## cubic gallium arsenide (F-43m, cubic), interstitial copper atom at a (110)-oriented antiphase boundary, with a lateral rigid-body translation from the ideal structure, +1 charge state, with respect to its preferred site in the bulk
r2SCAN (VASP) results
remark: not checked against measurements
site energy at 0.0 Å from the fault center with 4 Ga and 2 As neighbors: -0.054 eV
site energy at 0.0 Å from the fault center with 4 As and 2 Ga neighbors: 0.045 eV
site energy at 1.0 Å from the fault center with 3 As and 3 Ga neighbors: -0.012 eV
site energy at 1.9 Å from the fault center with 3 As and 3 Ga neighbors: -0.116 eV
site energy at 2.0 Å from the fault center with 3 As and 3 Ga neighbors: 0.117 eV
site energy at 2.9 Å from the fault center with 4 Ga and 3 As neighbors: 0.099 eV